Computed values

Task: estimate the LAK on r2SCAN geometries result for a Zn atom (neighbours O at 1.89 and 1.95 Å; nearest metal Zn at 2.65 Å; 2.07 Å from the defect) with the most spin in its sphere at an O vacancy holding one H (charge 0; as H on metal; the missing O was bonded to 4 Zn; nearest metals Zn at 1.9 Å, Zn at 2.0 Å, Zn at 2.1 Å, Zn at 2.4 Å and Zn at 3.6 Å) in amorphous oxide of Ga and Zn in the atomic ratio 1:5 (remark: not checked against measurements; a learned potential made the glass; the isotropic part lacks core polarization; this form is never the stable one in HSE06).
Answer: isotropic ⁶⁷Zn hyperfine coupling 435 MHz, principal ⁶⁷Zn hyperfine value (smallest in size) 423 MHz, principal ⁶⁷Zn hyperfine value (middle in size) 427 MHz and principal ⁶⁷Zn hyperfine value (largest in size) 457 MHz

Task: estimate the HSE06 on r2SCAN geometries result for a Zn atom (neighbours O at 1.89 and 1.92 Å; nearest metal Zn at 2.45 Å; 2.24 Å from the defect) with the most spin in its sphere at an O vacancy holding one H (charge 0; as H on metal; the missing O was bonded to 1 In and 2 Zn; nearest metals Zn at 1.5 Å, Zn at 2.2 Å, In at 2.3 Å, Ga at 3.0 Å and Zn at 3.4 Å) in amorphous InGaZnO4 of low density (5.53 g/cm³) (remark: not checked against measurements; a learned potential made the glass; it may ionize in a larger cell; the isotropic part lacks core polarization; this form is never the stable one in HSE06).
Answer: isotropic ⁶⁷Zn hyperfine coupling 462 MHz, principal ⁶⁷Zn hyperfine value (smallest in size) 450 MHz, principal ⁶⁷Zn hyperfine value (middle in size) 453 MHz and principal ⁶⁷Zn hyperfine value (largest in size) 483 MHz

Q: What does DFT-r2SCAN give for a Zn atom (neighbours O at 1.88, 1.98 and 2.27 Å; nearest metal Zn at 2.66 Å; 2.97 Å from the defect) with the most spin in its sphere at an O vacancy holding one H (charge 0; as H on metal; the missing O was bonded to 1 Ga and 3 Zn; nearest metals Zn at 1.9 Å, Zn at 2.1 Å, Ga at 2.1 Å, Zn at 3.0 Å and Ga at 3.3 Å) in amorphous Ga-Zn oxide (Ga:Zn = 1:1) (remark: not checked against measurements; a learned potential made the glass; the structure isn't a minimum in HSE06; it may ionize in a larger cell; the isotropic part lacks core polarization; this form is never the stable one in HSE06)?
A: The isotropic ⁶⁷Zn hyperfine coupling is 568 MHz, the principal ⁶⁷Zn hyperfine value (smallest in size) is 561 MHz, the principal ⁶⁷Zn hyperfine value (middle in size) is 561 MHz and the principal ⁶⁷Zn hyperfine value (largest in size) is 584 MHz.